diffusion of the pair of substitutional Cl and a vacancy on Si sites along the coincidence interface of Si-terminated CoSi2(111) with β-Si3N4(0001), near-coincidence 4:1 cell, rotated through 0°, Si3N4 layer under -1.2% and -1.2% in-plane strain
functional: PBEsol
remark: the same calculation in r2SCAN missed its lab check; an idealized interface; depends on the coverage, as the cell is narrow
E_segr vs the same defect in bulk CoSi2 (<0 = bound): -1.39 eV